Computed values

Compound & System & Theory & Remark & Result \\
\hline
fluorinated silicate glass (SiOF) containing 7 at.% F (Si$_{36}$F$_8$O$_{68}$ cell) & one Cl2 molecule, most favorable site in one cell, center to nearest glass atom 2.92 Å before insertion, shortest contact after insertion 3.16 Å for Cl–O & r2SCAN on r2SCAN+rVV10 geometries & not checked against measurements; the glass is a bond-switching model & E$_{sol}$ (vs. free gas, < 0 if bound) -0.13 eV \\
Zn_i in amorphous MgAl$_2$O$_4$ & charge state 0, averaged over the lowest-energy site in each cell & DD-PBE0 on r2SCAN geometries & not checked against measurements; a learned potential made the glass & insertion energy relative to an isolated Zn atom 0.95 eV \\